{"formula": "orthorhombic Fe2Co2PdNi3", "sg": "#25", "case": "ε_biax = +3% in the (001) plane", "xc": "GGA-PBEsol", "total magnetic moment per atom [μB per atom]": 1.40}
{"formula": "monoclinic RbMnSO4", "sg": "#14", "xc": "PBE+U", "total magnetic moment per atom [μB per atom]": 0.00}
{"formula": "tetragonal FePt2Ni9", "sg": "#123", "case": "ε_biax = +1% in the (110) plane", "xc": "LDA (VWN)", "total magnetic moment per atom [μB per atom]": 0.75}
{"formula": "tetragonal Ti3VO8", "sg": "#115", "case": "under uniaxial strain of +1.5% in the [001] direction", "xc": "DFT-LDA", "total magnetic moment per atom [μB per atom]": 0.08}
{"formula": "rhombohedral TiIn3O6", "sg": "#146", "case": "under uniaxial strain of +2.4% in the [11-20] direction", "xc": "GGA-PBEsol", "total magnetic moment per atom [μB per atom]": 0.04}
{"formula": "orthorhombic chromium niobate (CrNbO4)", "sg": "#65", "case": "alternating spin-up and spin-down (110) planes", "xc": "HSE06 hybrid DFT", "total magnetic moment per atom [μB per atom]": 0.00}
{"formula": "monoclinic MnNiP2S6", "sg": "#5", "case": "ε_biax = -3.6% in the (001) plane", "xc": "TASK", "total magnetic moment per atom [μB per atom]": 0.30}
{"formula": "rhombohedral nickel bromide (NiBr2)", "sg": "#166", "case": "ε_biax = +0.8% in the (0001) plane", "xc": "DFT-LDA", "total magnetic moment per atom [μB per atom]": 0.67}
{"formula": "hexagonal Na6MnO4", "sg": "#186", "xc": "r2SCAN meta-GGA", "total magnetic moment per atom [μB per atom]": 0.46}
{"formula": "rhombohedral CaSm", "sg": "#166", "xc": "GGA-PBE", "total magnetic moment per atom [μB per atom]": 3.32}
{"formula": "hexagonal GdFeCo3C", "sg": "#191", "xc": "PBE+U", "total magnetic moment per atom [μB per atom]": 0.52}
{"formula": "hexagonal Ta2CrN3", "sg": "#189", "case": "at 3 GPa", "xc": "LAK", "total magnetic moment per atom [μB per atom]": 0.28}